Simulation summary

## monoclinic IrBiSb (P2₁/c)
r2SCAN meta-GGA results
EFG V_zz (Bi): -23.9 ×10²¹ V/m²
EFG asymmetry parameter η at the Bi site: 0.74
absolute value of eQV_zz/h at the bismuth nucleus: 244 MHz
frequency of the uppermost Bi NQR line: 38.8 MHz
EFG V_zz (Sb): -19.1 ×10²¹ V/m²
EFG asymmetry parameter η at the Sb site: 0.49

## tetragonal MnCo₈ (I4/mmm)
r2SCAN meta-GGA results
EFG V_zz (Mn): -0.07 ×10²¹ V/m²
EFG asymmetry parameter η at the Mn site: 0.00
absolute value of eQV_zz/h at the manganese nucleus: 0.544 MHz
frequency of the uppermost Mn NQR line: 0.163 MHz